Simulation summary

Within r2SCAN+rVV10, the (101) IO2F surface [P212121] (top layer F, then O, from the bulk band edges) is found to have an IP of 7.7 eV.
the (001) brownmillerite-type FeMnCa2O5 surface (top layer 2 O, then O, from the bulk band edges) was studied in r2SCAN+U, where its IP equals 5.5 eV.
the (100) AlGa4Au3La2 surface [P-4m2] (top layer LaAuGa2Al, then LaAu2Ga2) was studied in DFT-r2SCAN, where its electron work function equals 4.0 eV.
the (101) CrSrF4 surface [I4/mcm] (top layer F, then Cr, from the bulk band edges) was studied in r2SCAN+U, where its IP equals 5.3 eV.